DFT results

crystal & space group & system & theory & surface energy [J/m2] \\
\hline
SrNi$_{2}$GeAs & No. 107 & (001) surface plane, no spin & PBEsol & 1.06 \\